First-principles data

Crystal & Functional & Remark & Result \\
\hline
Pt monomer on bare TiC(100) & transition-state theory on r²SCAN+rVV10 & this method missed its lab check on barriers & jump rate per path along the easiest diffusion direction at 25 °C 7000 s⁻¹; jump rate per path along the easiest diffusion direction at 100 °C 260000 s⁻¹; jump rate per path along the easiest diffusion direction at 250 °C 1.6e+07 s⁻¹; jump rate per path along the easiest diffusion direction at 400 °C 1.5e+08 s⁻¹ \\
a single Bi adatom on θ-TaN(0001), with a full layer of NH in the places of the next N & transition-state theory on RPBE & the same calculation in r2SCAN+rVV10 missed its lab check on barriers; it may desorb before it hops; it has partly or wholly broken a bond of the surface; an idealized termination; the prefactor is assumed, and may be tenfold off & jump rate per path along the easiest diffusion direction at 25 °C 3.6e-08 s⁻¹; jump rate per path along the easiest diffusion direction at 100 °C 0.00053 s⁻¹; jump rate per path along the easiest diffusion direction at 250 °C 32 s⁻¹; jump rate per path along the easiest diffusion direction at 400 °C 15000 s⁻¹ \\
a single Os adatom on Ni(111) & transition-state theory on r²SCAN+rVV10 with RPBE's prefactor & this method missed its lab check on barriers & jump rate per path along the easiest diffusion direction at 25 °C 5.6e+10 s⁻¹ \\
isolated Co adatom on Cu(111) with 25% Mg in the top layer & transition-state theory on PBEsol with r²SCAN+rVV10's prefactor & not checked against measurements; the added element's arrangement is assumed & jump rate per path along the easiest diffusion direction at 25 °C 0.050 s⁻¹; jump rate per path along the easiest diffusion direction at 100 °C 33 s⁻¹; jump rate per path along the easiest diffusion direction at 250 °C 53000 s⁻¹; jump rate per path along the easiest diffusion direction at 400 °C 3.2e+06 s⁻¹ \\
single Cu atom adsorbed on a pseudomorphic Mo bilayer on Ru(0001) & transition-state theory on PBEsol & not checked against measurements; the search for paths was incomplete; a lower route may have been missed; the adatom is partly embedded, or the surface buckles under it; probably depends on the cell's size; the added element's arrangement is assumed; the prefactor is assumed, and may be tenfold off & jump rate per path along the easiest diffusion direction at 25 °C 29000 s⁻¹; jump rate per path along the easiest diffusion direction at 100 °C 1.7e+06 s⁻¹; jump rate per path along the easiest diffusion direction at 250 °C 1.9e+08 s⁻¹; jump rate per path along the easiest diffusion direction at 400 °C 2.9e+09 s⁻¹ \\
a single Cu adatom on Ti(0001) under 1.5% of biaxial compression & transition-state theory on RPBE with PBEsol's prefactor & not checked against measurements; only a scale, as the barrier is under 3 kT & jump rate per path along the easiest diffusion direction at 25 °C 1e+12 s⁻¹; jump rate per path along the easiest diffusion direction at 100 °C 1.2e+12 s⁻¹; jump rate per path along the easiest diffusion direction at 250 °C 1.4e+12 s⁻¹; jump rate per path along the easiest diffusion direction at 400 °C 1.5e+12 s⁻¹ \\
S_1 on Al(110) & transition-state theory on r²SCAN+rVV10 & this method missed its lab check on barriers; a lower route may have been missed & jump rate per path along the easiest diffusion direction at 25 °C 53000 s⁻¹; jump rate per path along the easiest diffusion direction at 100 °C 2e+06 s⁻¹; jump rate per path along the easiest diffusion direction at 250 °C 1.3e+08 s⁻¹; jump rate per path along the easiest diffusion direction at 400 °C 1.3e+09 s⁻¹ \\
isolated Co atom adsorbed on 1L-WSe$_{2}$ at +3% biaxial strain & transition-state theory on PBEsol with r²SCAN+rVV10's prefactor & the same calculation in r2SCAN+rVV10 missed its lab check on barriers; the adatom is metastable, as it's lower once it enters or rearranges the surface & jump rate per path along the easiest diffusion direction at 25 °C 0.0022 s⁻¹; jump rate per path along the easiest diffusion direction at 100 °C 3.5 s⁻¹; jump rate per path along the easiest diffusion direction at 250 °C 16000 s⁻¹; jump rate per path along the easiest diffusion direction at 400 °C 1.7e+06 s⁻¹ \\
isolated Fe adatom on the clean (001) surface of tetragonal β-Mo$_{2}$N-type W$_{2}$N & transition-state theory on RPBE with rev-vdW-DF2's prefactor & the same calculation in r2SCAN+rVV10 missed its lab check on barriers; the adatom is only metastable, as it can enter the surface; the adatom is metastable, as it's lower once it enters or rearranges the surface; the surface is metastable, as it has a lower form & jump rate per path along the easiest diffusion direction at 25 °C 0.0014 s⁻¹; jump rate per path along the easiest diffusion direction at 100 °C 1.8 s⁻¹; jump rate per path along the easiest diffusion direction at 250 °C 6200 s⁻¹; jump rate per path along the easiest diffusion direction at 400 °C 570000 s⁻¹ \\
Pb_1 on Pd(100) & transition-state theory on PBEsol & the same calculation in r2SCAN+rVV10 missed its lab check on barriers & jump rate per path along the easiest diffusion direction at 25 °C 3.1 s⁻¹; jump rate per path along the easiest diffusion direction at 100 °C 730 s⁻¹; jump rate per path along the easiest diffusion direction at 250 °C 360000 s⁻¹; jump rate per path along the easiest diffusion direction at 400 °C 1.1e+07 s⁻¹ \\
isolated Ni adatom on Ag(111) under 1.5% biaxial tensile strain & transition-state theory on PBEsol with r²SCAN+rVV10's prefactor & not checked against measurements; only a scale, as the barrier is under 3 kT & jump rate per path along the easiest diffusion direction at 25 °C 1e+11 s⁻¹; jump rate per path along the easiest diffusion direction at 100 °C 1.9e+11 s⁻¹; jump rate per path along the easiest diffusion direction at 250 °C 3.8e+11 s⁻¹; jump rate per path along the easiest diffusion direction at 400 °C 5.5e+11 s⁻¹ \\
a single Pt adatom on Pt(111) under 1.5% of biaxial tension & transition-state theory on r²SCAN+rVV10 with PBEsol's prefactor & not checked against measurements; the slab's magnetism may be an artefact & jump rate per path along the easiest diffusion direction at 25 °C 170000 s⁻¹; jump rate per path along the easiest diffusion direction at 100 °C 4.6e+06 s⁻¹; jump rate per path along the easiest diffusion direction at 250 °C 2e+08 s⁻¹; jump rate per path along the easiest diffusion direction at 400 °C 1.6e+09 s⁻¹ \\
a single Ga adatom on monolayer 1T-SnS2 & transition-state theory on rev-vdW-DF2 with r²SCAN+rVV10's prefactor & the same calculation in r2SCAN+rVV10 missed its lab check on barriers & jump rate per path along the easiest diffusion direction at 25 °C 8.1e+09 s⁻¹; jump rate per path along the easiest diffusion direction at 100 °C 2.3e+10 s⁻¹; jump rate per path along the easiest diffusion direction at 250 °C 7.9e+10 s⁻¹ \\
isolated Pd adatom on siloxane-terminated α-quartz SiO$_{2}$(0001) & transition-state theory on PBEsol with r²SCAN+rVV10's prefactor & the same calculation in r2SCAN+rVV10 missed its lab check on barriers; only a scale, as the barrier is under 3 kT & jump rate per path along the easiest diffusion direction at 25 °C 9.3e+10 s⁻¹; jump rate per path along the easiest diffusion direction at 100 °C 1.5e+11 s⁻¹; jump rate per path along the easiest diffusion direction at 250 °C 2.7e+11 s⁻¹; jump rate per path along the easiest diffusion direction at 400 °C 3.7e+11 s⁻¹ \\
lone Co adatom on an octahedrally coordinated (1T) HfSe$_{2}$ monolayer & transition-state theory on HSE06//r²SCAN+rVV10 with r²SCAN+rVV10's prefactor & the same calculation in r2SCAN+rVV10 missed its lab check on barriers; the program warned about an electronic state; may depend on the cell and k-mesh; functionals disagree on its spin & jump rate per path along the easiest diffusion direction at 25 °C 110000 s⁻¹; jump rate per path along the easiest diffusion direction at 100 °C 3.7e+06 s⁻¹; jump rate per path along the easiest diffusion direction at 250 °C 2.1e+08 s⁻¹; jump rate per path along the easiest diffusion direction at 400 °C 2e+09 s⁻¹ \\
Ag/WC(0001) (W-terminated, clean), single adatom & transition-state theory on rev-vdW-DF2 with r²SCAN+rVV10's prefactor & the same calculation in r2SCAN+rVV10 missed its lab check on barriers; only a scale, as the barrier is under 3 kT & jump rate per path along the easiest diffusion direction at 400 °C 1.2e+11 s⁻¹ \\
a single In adatom on monolayer 1T-PtSe2 & transition-state theory on HSE06//r²SCAN+rVV10 with r²SCAN+rVV10's prefactor & the same calculation in r2SCAN+rVV10 missed its lab check on barriers; may depend on the cell and k-mesh & jump rate per path along the easiest diffusion direction at 25 °C 1.6e+10 s⁻¹; jump rate per path along the easiest diffusion direction at 100 °C 4e+10 s⁻¹ \\